First-principles data

Compound, Space group, Method, Remark, Energy relative to the P4/ncc structure [meV/atom]
tungsten triselenide, "P6/mmm, No. 191", GGA-PBE, doubtful: it includes the strain energy of another functional's geometry, 233.2
hexagonal tungsten trioxide, "P6/mmm, No. 191", GGA-PBE, doubtful: it includes the strain energy of another functional's geometry, 27.55